Calculations on Pr2Cr3Mn9P7 in P-6 with PBE yield a volume of 13.5 Å³/atom.